Computed values

| formula | space group | functional | total magnetic moment per atom [Bohr magnetons per atom] |
|---|---|---|---|
| cubic KCd3InTe5 | P2_13 | HSE06 hybrid DFT | 0.0 |